{"formula": "C6H6CuN5", "sg": "Pmmn", "case": "valence-band holes", "xc": "HSE06+SOC", "thermopower at 900 K for a doping level of 1e+18 cm⁻³ [μV/K]": 800, "thermopower at 900 K for a doping level of 1e+19 cm⁻³ [μV/K]": 602, "thermopower at 900 K for a doping level of 1e+20 cm⁻³ [μV/K]": 403, "thermopower at 900 K for a doping level of 1e+21 cm⁻³ [μV/K]": 201}